formula, symmetry, case, theory, remark, result
K8BC7, C222, close pair, PBEsol, -, total spin moment m_s of the cell 2 μ_B; max. atomic spin moment m_s 0.291 μ_B; E(pair) − E(isolated defects) -0.799 eV
orthorhombic FeCoPI, #25, "2D sheet, 3 layers", LDA, -, average DOS within approximately ±0.2 eV of the Fermi level 0.597 states/eV per atom
orthorhombic Li₈SnGeO₈, #38, -, MACE-MPA-0 (machine-learned potential), -, cell volume per atom 11 Å³/atom
cubic CaSnF₆ (calcium tin fluoride), #225, "(001) face, 12.7 Å film", PBEsol, -, EA 4.1 eV
monoclinic Cd₇ZnSe₅Te₃, #6, "neutral antisite Zn on the Te sublattice (site 3 of 3), 32-atom cell, from the pure elements", PBEsol, -, formation energy E_f 2.8 eV
tetragonal intermetallic Sc₂HfIr₃ (110) surface, #123, 8.8 Å film, PET-MAD-S 1.6 (machine-learned potential), -, E_surf 2.0 J/m^2
AuBi2F12, P-1, -, SevenNet-0 (machine-learned potential), doubtful: it includes the strain energy of another functional's geometry, enthalpy of formation -1.6 eV/atom
tetragonal K₂NaZnF₆ (potassium sodium zinc fluoride), #87, "Al dopant on a Zn site, 1 in 4", HSE06, doubtful: the cell isn't fully relaxed, energy of substitution -9.2 eV
tetragonal intermetallic Sr₂Pt₄Zn₃In, #115, "Ga dopant on an In site, 1 in 4", r2SCAN+D3(BJ)-ATM, -, average DOS within approximately ±0.4 eV of the Fermi level 0.336 states/eV per atom
tetragonal intermetallic HfNi₈ (100) surface, #139, 7.6 Å film, PBEsol, -, ⟨d_NN⟩ 2.399 angstrom; slab thickness d between the centres of the outermost atoms 6.215 angstrom; shortest interatomic distance 2.347 angstrom
Y3ScIn4, P4/mmm, -, PBEsol, -, bulk modulus B 66 GPa
orthorhombic intermetallic CrMoRu₆Al₄, #38, -, rev-vdW-DF2, doubtful: it includes the strain energy of another functional's geometry, enthalpy of formation -0.5 eV/atom
monoclinic intermetallic AuSn₃, #5, "neutral native Au interstitial, 32-atom cell", r2SCAN, -, average DOS within approximately ±0.4 eV of the Fermi level 0.395 states/eV per atom
RbTl2InBr4, P2/m, -, RS-DDH, -, calculated maximum bandgap in the neighbourhood of the Fermi energy 3.007 eV; calculated ε(lowest unoccupied) − ε(highest occupied) 3.007 eV
orthorhombic intermetallic ZrAgAl, #63, -, PBEsol, -, lowest zone-center optical phonon frequency (negative if imaginary) 75.48 cm⁻¹
trigonal AlPSiS, #156, "2D sheet, 1 layer", PBEsol+D3(BJ), -, calculated E_gap 1.9 eV